{"formula": "CaGeO3 perovskite", "sg": "Pnma", "case": "H substituting for O (5-fold site), 4.17% H", "xc": "HSE06 hybrid DFT", "calculated largest Eg near the Fermi energy [eV]": 3.716, "calculated energy gap between occupied and unoccupied states [eV]": 0.000}
{"formula": "LaAuS₂", "sg": "R-3m", "case": "Cd at the Au position, 1 in 7", "xc": "N12-SX", "calculated largest Eg near the Fermi energy [eV]": 1.840, "calculated energy gap between occupied and unoccupied states [eV]": 0.541, "total spin magnetic moment of the cell [μB]": 1, "largest atomic spin magnetic moment [μB]": 0.228}
{"formula": "LuBiO₄", "sg": "C2/c", "xc": "HSE12", "calculated largest Eg near the Fermi energy [eV]": 3.125, "calculated energy gap between occupied and unoccupied states [eV]": 2.887}
{"formula": "LiScC₂O₆", "sg": "R-3", "case": "Ge at the C position, 1 in 8", "xc": "GW (G0W0@r2SCAN)", "calculated largest Eg near the Fermi energy [eV]": 6.479, "calculated energy gap between occupied and unoccupied states [eV]": 6.479}
{"formula": "In₄Ga₂AlP₇", "sg": "Cm", "case": "neutral In self-interstitial, 42-atom cell", "xc": "GGA-PBEsol", "calculated largest Eg near the Fermi energy [eV]": 0.429, "calculated energy gap between occupied and unoccupied states [eV]": 0.000}
{"formula": "CaMgTi₂O₆", "sg": "R3", "xc": "DD-RSH-CAM", "calculated largest Eg near the Fermi energy [eV]": 6.946, "calculated energy gap between occupied and unoccupied states [eV]": 6.946}
{"formula": "K2NiF4-type Ba₂ZrO₄", "case": "W at the Zr position, 1 in 5", "xc": "r2SCAN meta-GGA", "remark": "doubtful: the run may have ended in a false, metastable or unconverged electronic or spin state", "calculated largest Eg near the Fermi energy [eV]": 2.454, "calculated energy gap between occupied and unoccupied states [eV]": 0.000}
{"formula": "OsTlCl₆", "sg": "R-3m", "xc": "HISS", "calculated largest Eg near the Fermi energy [eV]": 2.694, "calculated energy gap between occupied and unoccupied states [eV]": 2.694, "largest atomic spin magnetic moment [μB]": 2.037}